thorium monoantimonide (ThSb), (110)-oriented slab, roughly 11 Å in thickness, outermost Th sites occupied by Ce by PBEsol -> average DOS within approximately ±0.2 eV of the Fermi level 2.384 states/eV per atom, spin polarization P close to the Fermi level 67.05 %, maximum local spin moment 0.835 μ_B
MoUC$_2$ (Pnma) by LDA+SOC -> average DOS within approximately ±0.4 eV of the Fermi level 0.994 states/eV per atom
HfZn3Ga3 (R-3m) by HSEsol -> bulk modulus 90 GPa
WTiSiC3 (P3m1), (11-20) surface, 6.3 Å film by r²SCAN+SOC (remark: doubtful: it includes the strain energy of another functional's geometry) -> surface energy σ 2.0 J m-2
AuRh$_2$Zr$_2$ (P4/mbm) by PBEsol -> average DOS within approximately ±0.4 eV of the Fermi level 0.689 states/eV per atom
delta-SnAu (P6$_3$/mmc), substitutional tantalum impurity at the tin site (TaSn), 1 out of 16 by r2SCAN (remark: doubtful) -> substitutional energy 2.3 eV
Al$_2$Ga$_4$AsSb$_5$ (P3m1), substitutional bismuth impurity at the antimony site (BiSb) (site 3 of 5), 1 out of 20 by LDA (remark: doubtful: it includes the strain energy of another functional's geometry) -> substitutional energy 0.5 eV
RuBa$_2$LiO$_6$ (Fm$\bar{3}$m) by HSE06 -> average DOS within approximately ±0.4 eV of the Fermi level 0.289 states/eV per atom, spin polarization P close to the Fermi level 98.85 %, maximum local spin moment 0.675 μ_B
Na2AuCoO4 (Amm2), neutral Co vacancy, 32-atom cell by r2SCAN (remark: not the ground state) -> average outward movement of the atoms coordinating the defect site 0.351 Å, maximum atomic displacement in the host lattice 0.381 Å
Pb2Cd2S3Se (R-3m), Te substituting for Se, 1 in 4 by optPBE-vdW (remark: doubtful: it includes the strain energy of another functional's geometry) -> substitutional energy 0.7 eV
Heusler Co$_2$MnSi (Fm$\bar{3}$m), substitutional indium impurity at the manganese site (InMn), 1 out of 8 by HSE06 (remark: doubtful: it includes the strain energy of another functional's geometry) -> substitutional energy 2.3 eV
Pb$_2$MgS$_3$ (P$\bar{3}$m1), (10$\bar{1}$0)-oriented surface, 13.8-Å-thick slab by HSE06 -> electron affinity χ 3.5 eV
ordered In$_{0.2}$Ga$_{0.6}$Al$_{0.2}$P$_{0.8}$Sb$_{0.2}$ (Pm) by MS0 (remark: doubtful: the gap is so narrow that the bands may be inverted) -> direction-averaged hole mass m$_h$ (harmonic mean) 0.187 mₑ
Al$_3$GaN$_3$P (Cm) by mBEEF -> calculated HOMO-LUMO gap 0.165 eV
Pt$_3$PdZr$_2$Si$_4$ (C222) by GAM (remark: doubtful: it includes the strain energy of another functional's geometry) -> E$_f$ -0.9 eV per atom
MoW$_2$NbS$_8$ (Pm), two-dimensional crystal, number of layers: 1 by r²SCAN+D3(BJ) -> calculated E$_{gap}$ 0.0 eV
RhKS$_2$ (C2/m) by HSE06 -> mean atomic volume 20 Å³ per atom
PdTa$_3$ (Cmmm), (1 0 0)-oriented surface, 10.3-Å-thick slab by r2SCAN -> average DOS within approximately ±0.2 eV of the Fermi level 0.951 states/eV per atom
Zr$_3$SiC (Cmcm) by vdW-DF -> average DOS within approximately ±0.4 eV of the Fermi level 0.652 states/eV per atom
NiCu3Ag3Zn (Amm2) by mBEEF -> average DOS within approximately ±0.4 eV of the Fermi level 0.352 states/eV per atom
La3Ru2Sn7 (P2/m), Sb substituting for Sn (site 3 of 4), 1 in 14 by PET-MAD-S 1.6 (machine-learned potential) -> substitutional energy -0.1 eV
Cu$_2$AuGeTe$_4$ (I$\bar{4}$2m), substitutional bromine impurity at the tellurium site (BrTe), 1 out of 16 by HSEsol -> average DOS within approximately ±0.4 eV of the Fermi level 0.325 states/eV per atom
HgPb2Br4 (C2/m), (110) surface, 12.7 Å film by HSEsol -> valence band maximum below the vacuum level 6.3 eV
IrV$_6$Ge (Pm$\bar{3}$), neutral vanadium on the germanium site, 32-atom simulation cell by MVS -> average DOS within approximately ±0.4 eV of the Fermi level 0.890 states/eV per atom